DFT results

Q: What does HSE06 give for Ag2HgSnSeS3 (Cm)?
A: The p-type Fermi surface complexity factor calculated with the HSE06 hybrid functional is 2.0, the HSE06 hole effective mass along the lightest direction is 0.33 m₀, the HSE06 hole effective mass along the heaviest direction is 3.16 m₀, the min[E_VB1(k) − E_VB2(k)] for the top two valence bands near the VBM (HSE06) is 0.02 eV, the assured hole Fermi surface complexity factor (HSE06) is 2.0 and the assured HSE06 hole DOS effective mass is 1.06 m₀.

Task: estimate the r²SCAN+rVV10 result for orthorhombic Ba3 Bi4 Pd4 (Immm).
Answer: calculated density 8.74 g cm⁻³, formation energy with respect to competing phases 13 meV/atom, atomisation energy per atom 3.92 eV atom⁻¹ and N(EF) 0.44 per eV per atom

Task: estimate the r²SCAN+rVV10 result for orthorhombic La1 O4 Sr1(100) (Amm2).
Answer: surface energy σ 0.9 J/m2

Q: What does r2SCAN give for monoclinic F4 Ni1 Pb1 (P2₁/c)?
A: The calculated band gap Eg is 3.2 eV.

Q: What does r²SCAN, against HSE06's band edges give for interstitial gallium (Gaᵢ) in rhombohedral Bi1 O3 Y1 (R3c)?
A: The energy separation between the deepest defect level and the nearest band edge is 1.89 eV.

Task: estimate the r²SCAN+rVV10 result for hexagonal Ba1 Li2 Mg3 (P6/mmm).
Answer: calculated density 2.21 g cm⁻³, formation energy with respect to competing phases 38 meV/atom, atomisation energy per atom 1.85 eV atom⁻¹ and N(EF) 0.59 per eV per atom

Task: estimate the HSE06 with spin-orbit coupling result for RbNa2Bi (Pmmn).
Answer: minimum direct gap minus fundamental gap from HSE06 with spin-orbit coupling 0.06 eV and SOC-induced band gap narrowing (HSE06) 0.25 eV

Q: What does r2SCAN give for orthorhombic Ru2 W1 (Cmcm)?
A: The calculated density is 14.94 g cm⁻³, the formation energy with respect to competing phases is 102 meV/atom, the atomisation energy per atom is 6.80 eV atom⁻¹ and the N(EF) is 0.94 per eV per atom.

Task: estimate the r2SCAN result for MoRu (Cmmm).
Answer: calculated density 11.19 g cm⁻³, formation energy with respect to competing phases 47 meV/atom, atomisation energy per atom 5.95 eV atom⁻¹ and N(EF) 0.47 per eV per atom

Q: What does r2SCAN give for the (10-17) surface of Sc2C (R-3m)?
A: The workfunction is 3.1 eV.

Q: What does the study of adsorption in HSE06+D4 (starting from r²SCAN's structures) give for orthorhombic Mg4 Ni1 Pb1(011) (Immm)?
A: The HSE06-D4 adsorption energy of OH is -1.73 eV, the HSE06-D4 Ead of Cl is -2.26 eV and the chlorine adsorption energy minus OH adsorption energy from HSE06 with the D4 dispersion correction is -0.53 eV.

Task: estimate the r2SCAN result for LaScCu2Si2 (P-3m1).
Answer: calculated density 5.53 g cm⁻³, formation energy with respect to competing phases -10 meV/atom, atomisation energy per atom 4.87 eV atom⁻¹ and N(EF) 0.34 per eV per atom